Calculated properties

| Compound | Case | Functional | Remark | Isotropic part of the ⁴⁷Ti hyperfine tensor [MHz] | A_dip(⁴⁷Ti) (A∥ = A_iso + 2A_dip) [MHz] |
|---|---|---|---|---|---|
| rutile (TiO2) | Pt_Ti, charge +2, spin 1, about C1 symmetry, nucleus: Ti with 6 O at 1.81 to 2.14 Å, 2.14 Å from the atom with the most spin, mean of 2 alike | HSE06 hybrid DFT | hardly checked against measurements for such a metal | 1.25 | -0.10 |